Computed values

We ran HSE06 on Cu2ZnSnO4 in P2/c and found that its ΔHf is -1.2 eV per atom.
We ran r2SCAN+rVV10 on the (01-13) surface of Sm2Mg2NiCuBi4 in P3m1 and found that its γ_surf is 0.8 J m-2.